Formula  Theory  Remark  Result
InAs/Al0.625Ga0.375As0.5Sb0.5 on InP(001)  HSE06 + SOC  -  CBM of the second layer relative to the first layer 1.20 eV; VBM of the first layer relative to the second layer 0.0342 eV; theoretical bandgap of the first layer 0.319 eV; theoretical bandgap of the second layer 1.56 eV
Mo0.5W0.5S2 on WSeS  HSE06 with r2SCAN's spin-orbit shift  -  theoretical bandgap of the bottom layer 1.90 eV; theoretical bandgap of the top layer 2.05 eV
Pnma TiSi(210) on Pmc21 AlGaN2(110) [wurtzite (10-10)], fit 2  r2SCAN+rVV10  this method failed a lab check: work of separation  interface separation energy 2.09 J m⁻²
monolayer HfS2 stacked on monolayer MoxW1−xSe2 (x = 0.5)  HSE06 with r2SCAN's spin-orbit shift  -  theoretical bandgap of the bottom layer 1.76 eV; theoretical bandgap of the top layer 2.01 eV
rutile-type IrO2(100) grown on fcc Cu(111), lattice match 2  r2SCAN+rVV10  -  interface separation energy 2.54 J m⁻²; shortest nearest-neighbour distance across the interface 1.93 Å; contact potential difference Φ(film) − Φ(substrate) 1.19 eV
cubic BaO(100) grown on orthorhombic SiS2(010)  r2SCAN+rVV10  -  interface separation energy 0.223 J m⁻²; shortest nearest-neighbour distance across the interface 3.57 Å; interface dipole potential step ΔV -0.116 eV
cubic BaO(100) on top of cubic MnO(100)  r2SCAN+rVV10 with HSE06 band edges  -  VBM of the film relative to the substrate -0.200 eV; CBM of the film relative to the substrate 0.0178 eV
interface of PbTiO3 with SrSnO3, strained to AgNbO3 (001)  a dielectric-dependent hybrid + SOC  -  VBM of the first layer relative to the second layer 1.83 eV; theoretical bandgap of the first layer 2.46 eV; theoretical bandgap of the second layer 4.66 eV
rhombohedral CdCN2(11-20) on top of tetragonal HgCdTe2(100) [zincblende (110)]  r2SCAN+rVV10 with HSE06 band edges  -  VBM of the film relative to the substrate -0.850 eV; CBM of the film relative to the substrate 2.32 eV
cubic CaO(100) grown on orthorhombic AlInN2(010) [wurtzite (10-10)]  r2SCAN+rVV10  -  interface separation energy 1.10 J m⁻²; shortest nearest-neighbour distance across the interface 2.23 Å; interface dipole potential step ΔV -1.93 eV
cubic RbCl(100) on top of tetragonal AcOBr(001)  r2SCAN+rVV10 with HSE06 band edges  -  VBM of the film relative to the substrate 0.345 eV; CBM of the film relative to the substrate 1.45 eV
I4/mmm In(110) on F-43m BeSe(110), fit 2  r2SCAN+rVV10  this method failed a lab check: work of separation  interface separation energy 0.335 J m⁻²
cubic RbF(100) grown on rhombohedral LiCoO2(10-14)  r2SCAN+rVV10  -  interface separation energy 0.625 J m⁻²; shortest nearest-neighbour distance across the interface 2.04 Å; interface dipole potential step ΔV -2.70 eV
Fm-3m Rh(111) on P63mc AlN(10-10), fit 2  r2SCAN+rVV10  -  shortest nearest-neighbour distance across the interface 2.13 Å; interface dipole potential step ΔV 0.684 eV
CoAl(110)/Ta-ended TaN(10−12) (tungsten carbide structure)  r2SCAN+rVV10  -  work of interfacial separation per unit area 3.75 J m⁻²; effective work of adhesion min(W_sep, 2γ_metal) 3.75 J m⁻²; angle of contact 66.2 deg; equilibrium interfacial distance d0 2.03 Å
Pm-3m CsCl(100) on Pmmn CrSBr(001)  r2SCAN+rVV10 with HSE06 band edges  -  VBM of the film relative to the substrate 0.769 eV; CBM of the film relative to the substrate 5.62 eV